Calculated properties

With revTPSS, we obtain for orthorhombic TiW$_3$ (space group Immm, orthorhombic) an electronic DOS in a window of about ±0.2 eV centered on the Fermi energy of 0.739 states/eV per atom and a Fermi velocity averaged over the Fermi surface of 4.415 10⁵ m/s.
Calculations on trigonal Cl$_6$Ni$_2$Pb (space group P-31m, trigonal) with PBEsol yield a heat of formation of -0.8 eV atom⁻¹.
Calculations on tetragonal Co$_3$Pd$_2$ (space group P4/mmm, tetragonal) with PBEsol yield an elastic stiffness coefficient c$_{13}$ of 176.5 GPa, an elastic stiffness coefficient c$_{33}$ of 292.0 GPa, an elastic stiffness coefficient c$_{44}$ of 137.7 GPa, a largest local spin magnetic moment μ$_{spin}$ of 1.905 μ_B, a Poisson's ratio (Hill) of 0.299 and an aggregate compressional wave velocity V$_P$ of 5.780 km s⁻¹.
With r2SCAN+rVV10, we obtain for triclinic F$_7$PbSb (space group P-1, triclinic) (at a pressure of 2 GPa) an electron effective mass m* of 1.08 m_e.